Computed values

According to r²SCAN, rhombohedral Y<sub>2</sub>Ir<sub>3</sub>Ge [R-3m, rhombohedral] has a cell volume per atom of 17.8 Å³/atom.